DFT results

Crystal	Space group	Method	V/N [Å³ per atom]
Nb2RuTa2	C2/m	DFT-r2SCAN	16.9
In2OSc6	Fm-3m	r2SCAN+D3(BJ)	19.7
A15 SiW3	Pm-3n	r2SCAN-L	15.0
MoWIr2Rh6Ni6	I-42m	DFT-r2SCAN	12.9